Computed values

PET-OMat-S (machine-learned potential) predicts that Ir3PdGeSi3 in No. 6 has a softest optical mode frequency at q = 0 (negative if unstable) of 77.26 cm^-1.
DFT (PBEsol) predicts that ZrTa2 in I4/mmm (+3% uniaxial strain along [001]) has a softest optical mode frequency at q = 0 (negative if unstable) of 136.0 cm^-1.
DFT-LDA gives antifluorite K2O in Fm-3m (-0.8% uniaxial strain along [111]) a softest optical mode frequency at q = 0 (negative if unstable) of 164.2 cm^-1.
DFT (PBE) predicts that antiperovskite Co3ZnN has a softest optical mode frequency at q = 0 (negative if unstable) of 158.0 cm^-1.
rev-vdW-DF2 gives HfSSe in No. 156 a softest optical mode frequency at q = 0 (negative if unstable) of 107.5 cm^-1.
Stillinger-Weber (force field) predicts that ordered Cd0.75Zn0.25S in No. 215 has a softest optical mode frequency at q = 0 (negative if unstable) of 130.3 cm^-1.
In the lab, KTa0.5Nb0.5O3 (alloy) shows a refractive index of 2.275 (film, at 488 nm). DFT-LDA predicts that K2TaNbO6 (potassium tantalum niobium oxide) in No. 225 has a softest optical mode frequency at q = 0 (negative if unstable) of -29.81 cm^-1, a direction-averaged optical dielectric constant of 5.954, a direction-averaged n(0) of 2.440 and a refractive index difference ne − no of 0.000.
DFT (PBE) gives NaZn2 in Fd-3m (at 2.5 GPa) (remark: doubtful) a softest optical mode frequency at q = 0 (negative if unstable) of 94.16 cm^-1.